Computed values

Crystal, Space group, Case, Theory, Remark, Substitution energy [eV]
majindeite (Mg2Mo3O8), -, "point defect Te_Mg (4-fold site), 1 out of 4", AM05, doubtful: it includes the strain energy of another functional's geometry, 7.70
Hf3NiSi3, "C2/m, monoclinic", "point defect Fe_Ni, 1 out of 6", PBEsol, -, 0.47
Ga2HfN2V3, "P3m1, trigonal", "point defect P_N (next to 3 Hf and 3 V), 1 out of 8", LDA, doubtful: it includes the strain energy of another functional's geometry, 3.93
Hg3Se4Tl2, "C2/c, monoclinic", "point defect As_Se (site 1 of 2), 1 out of 16", r2SCAN+D3(BJ), -, 1.60
Hf5Sn3, "P63/mcm, hexagonal", "point defect Nb_Hf (8-fold site), 1 out of 20", PET-OMat-S (machine-learned potential), -, 0.19
Ge2NiPtTi2, "P-4m2, tetragonal", "point defect As_Ge, 1 out of 8", AM05, doubtful: it includes the strain energy of another functional's geometry, 0.27
AlFe5, "C2/m, monoclinic", "point defect Ni_Fe (next to 8 Fe), 1 out of 20", MACE-MPA-0 (machine-learned potential), -, 0.30
HfIr4Zn2Zr, "P4/mmm, tetragonal", "point defect Ta_Zr, 1 out of 4", r2SCAN+SOC, doubtful: it includes the strain energy of another functional's geometry, 0.65
Nb3AsTe3, P63/m, "I substituting for Te, 1 in 18", HSE06, -, 0.56
MgHf2In3, Cmmm, "Li substituting for Mg, 1 in 6", rev-vdW-DF2, doubtful: it includes the strain energy of another functional's geometry, -0.21
AuCoS2, "P2/c, monoclinic", "point defect Ag_Au, 1 out of 8", WC, doubtful: it includes the strain energy of another functional's geometry, -0.20
Yb3InC, Pm-3m, "Sn substituting for In, 1 in 8", BEEF-vdW, -, -0.80
triiron silicide, "Fm-3m, cubic", "point defect Sn_Fe (next to 8 Fe), 1 out of 24", PBEsol, -, 2.02
stannite CZGS, "I-42m, tetragonal", "point defect Rh_Cu, 1 out of 8", PET-OMat-S (machine-learned potential), -, 1.46
In3GaP2Sb2, P1, "As substituting for Sb (site 2 of 2), 1 in 8", PBEsol, -, -0.28
Ga8P7As, P3m1, "Zn substituting for Ga (site 6 of 8), 1 in 24", LDA, -, 0.69